Computed values

Task: estimate the r²SCAN result for Y3Sc2Sn3 [P63/mcm] (remark: metallic, and in good metals electrons carry most of the heat).
Answer: ratio of bulk modulus to shear modulus 1.37, speed of longitudinal sound waves 4.98 km/s, shear wave velocity 3.03 km/s, average sound speed v$_{avg}$ 3.34 km/s, θ$_{Debye}$ 335 K and κ$_{ph}$,min 0.69 W/mK

Q: What does r2SCAN+rVV10 give for C$_9$H$_6$FNO$_3$S [P$\bar{1}$, No. 2]?
A: The effective mass of electrons at an angle of 5° to [1$\bar{1}$$\bar{1}$] is 3.5 m_0, the effective mass of electrons at an angle of 24° to [01$\bar{1}$] is 5.8 m_0 and the conduction-band effective mass at 8° from the a axis is 7.9 m_0.

Q: What does HSE give for Sc$_6$GeSe$_2$S$_3$ [C2/m, No. 12]?
A: The calculated E$_g$ is 0.00 eV.

Task: estimate the r2SCAN+rVV10 result for ZrSe3 [P21/m].
Answer: principal EFG component V$_{zz}$ at the Zr site 0.74 ×10²¹ V/m², Zr-site field-gradient asymmetry parameter 0.74, Zr quadrupolar coupling magnitude 3.17 MHz and maximum zirconium nuclear quadrupole resonance (NQR) frequency 0.874 MHz

Q: What does r2SCAN+rVV10 give for BaSr4Te5 [I4/mmm]?
A: The pressure derivative of the band gap is -69.2 meV/GPa, the calculated band gap volume deformation potential is 2.46 eV, the calculated direct-gap volume deformation potential a$_V$ is 2.44 eV and the hydrostatic bulk modulus is 35.5 GPa.

Q: What does r²SCAN give for Ga$_4$Pd$_2$RhSr [R$\bar{3}$m, No. 166]?
A: The hyperbolic bandwidth is 0.00 eV and the average interband ε₂ between 800 and 2500 nm is 26.

Task: estimate the r²SCAN result for HfNbMoZn [P4mm].
Answer: interband contribution to ε$_2$ at 3 eV 23 and interband contribution to ε$_2$ at 5 eV 13

Q: What does r²SCAN give for Ga$_2$Ni$_8$Si [C2/m, No. 12]?
A: The ΔE$_f$ is -0.28 eV per atom.

Q: What does r²SCAN give for Nb2Co12As7 [P-6]?
A: The magnetisation μ$_{0M}$ is 0.48 T and the Fermi-level spin polarization is -34 %.

Task: estimate the r²SCAN result for RhMnS$_4$ [P2$_1$/c, No. 14].
Answer: mean Bader effective charge Q$_B$ of Mn 0.91 e, mean Bader effective charge Q$_B$ of Rh 0.54 e and mean Bader effective charge Q$_B$ of S -0.36 e

Task: estimate the r2SCAN+U result for VMg$_{14}$CuO$_{16}$ [Pmmm, No. 47].
Answer: density of electronic states at ε$_F$ 0.051 per eV per atom

Q: What does HSE give for Ba3Pt2ScO9 [P-3m1]?
A: The highest Pt on-site moment magnitude within atom-centered spheres is 0.17 μ_B and the highest O on-site moment magnitude within atom-centered spheres is 0.11 μ_B.

Q: What does r²SCAN give for ReGa5 [Cmce]?
A: The per-atom electron population of the occupied Re(5d) states is 6.3, the DOS-weighted average of E − E$_F$ over occupied Re 5d states is -3.05 eV, the per-atom electron population of the occupied Ga(4s) states is 1.1, the DOS-weighted average of E − E$_F$ over occupied Ga 4s states is -6.63 eV, the per-atom electron population of the occupied Ga(4p) states is 1.9 and the DOS-weighted average of E − E$_F$ over occupied Ga 4p states is -4.13 eV.

Q: What does r2SCAN+rVV10 give for InKBr$_3$ [P$\bar{3}$, No. 147]?
A: The ratio of bulk modulus to shear modulus is 2.22, the speed of longitudinal sound waves is 2.64 km/s, the shear wave velocity is 1.40 km/s, the average sound speed v$_{avg}$ is 1.56 km/s, the θ$_{Debye}$ is 145 K and the κ$_{ph}$,min is 0.29 W/mK.

Q: What does r²SCAN give for alpha-NaSbS$_2$?
A: The hole effective mass at 10 degrees from the crystallographic a direction is 0.28 m_0, the hole effective mass along the b axis is 0.38 m_0 and the hole eff. mass (10° from ab-plane normal) is 0.89 m_0.

Task: estimate the r²SCAN result for FeRhPt2 [P4/mmm].
Answer: interband contribution to ε$_2$ at 0.5 eV 65, interband contribution to ε$_2$ at 0.75 eV 54, interband contribution to ε$_2$ at 1 eV 46, interband contribution to ε$_2$ at 1.25 eV 39, interband contribution to ε$_2$ at 1.5 eV 37 and interband contribution to ε$_2$ at 2 eV 30